Simulation summary

Within HSE06, corundum-type Rh₂O₃ is found to have a calculated lowest direct bandgap of 2.71 eV and a bandgap calculated with spin–orbit coupling (SOC) of 2.53 eV. Experiment gives Rh2O3 (R-3c) a band gap of 1.4 eV (I). Experiment gives Rh2O3 (III, Pbca) a band gap of 1.2 eV.

Within r2SCAN, monoclinic K₂Ce(PO₄)₂ [P2₁/c, #14] is found to have an average QTAIM charge of K of 0.88 e, an average QTAIM charge of Ce of 2.52 e, an average QTAIM charge of P of 3.86 e and an average QTAIM charge of O of -1.50 e.

Within r²SCAN+rVV10, ScPaTe4 [C2/m] is found to have a calculated lowest direct bandgap of 0.82 eV and a bandgap calculated with spin–orbit coupling (SOC) of 0.61 eV.

C15H10Cl2N2O2 [P-1] was studied in r²SCAN+rVV10, where its closest H–N contact distance equals 1.03 Å, its closest C–H contact distance equals 1.08 Å, its closest C–O contact distance equals 1.23 Å, its smallest nitrogen–nitrogen separation d_min equals 1.29 Å, its closest C–N contact distance equals 1.33 Å and its smallest carbon–carbon separation d_min equals 1.38 Å.

monoclinic RbNa₂Fe₃(P₂O₇)₂Cl [C2/c, #15] was studied in r²SCAN+U, where its largest sphere-integrated spin magnetisation equals 3.46 Bohr magnetons and its ΔE (lowest non-altermagnetic order minus lowest altermagnetic order) equals -6.4 meV per magnetic atom.

monoclinic Mg₂Nb₂MoO₈ [C2/c, #15] was studied in r²SCAN+U, where its n(Nb 4d) per atom summed over filled states equals 2.7, its occupied Nb 4d band centre relative to the VBM equals -6.07 eV, its n(Mo 4d) per atom summed over filled states equals 4.0, its occupied Mo 4d band centre relative to the VBM equals -4.36 eV, its n(O 2p) per atom summed over filled states equals 5.0 and its occupied O 2p band centre relative to the VBM equals -5.42 eV.

Within r2SCAN, Sc6GaAl [P4/mmm] is found to have an average QTAIM charge of Ga of -2.37 e and an average QTAIM charge of Al of -2.38 e.

monoclinic TaTcS₄ [Pm, #6] was studied in r²SCAN+rVV10, where its hole effective mass m_h* at 11° from [100] equals 0.65 m_0, its b-axis hole effective mass equals 0.93 m_0 and its effective mass of holes at 11° to the ab-plane normal equals 1.7 m_0.

Within r²SCAN+rVV10, Pd2AuTe4 [C2/m] is found to have an unscreened plasma frequency of 4.41 eV, a v_F,rms of 5.87 ×10⁵ m/s, a ρ_0λ product of 16.0 ×10⁻¹⁶ Ω m², a minimum unscreened plasma frequency of 4.00 eV, a maximum plasma frequency of 5.02 eV and a product of bulk resistivity and mean free path (ρ_0λ) along the optimal axis of 13.0 ×10⁻¹⁶ Ω m².

Within r2SCAN, Ta3AlN [Cmcm] is found to have a mean imaginary dielectric constant ε₂ due to interband transitions at wavelengths of 800 to 2500 nm of 32.

Within r²SCAN+rVV10, orthorhombic Sc₃ZrSb₄ [Cmmm, #65] is found to have a total DOS at the Fermi energy calculated with SOC of 0.31 per eV per atom.

Within r²SCAN+rVV10 shifted to the HSE06 gap, monoclinic Be₄(P₂S₆)₃ [C2/m, #12] is found to have a n(589 nm) at 33° from c of 2.28, a n(589 nm) at 26° from the a axis of 2.46 and a real part of the refractive index for E ∥ b at 589 nm of 2.50.